K2TaNbO6 in I4mm; HSE06 (remark: doubtful: it includes the strain energy of another functional's geometry); energy of mixing ΔE_mix (reference states: KNbO3 and KTaO3, both in space group P4mm): 3.227 meV per atom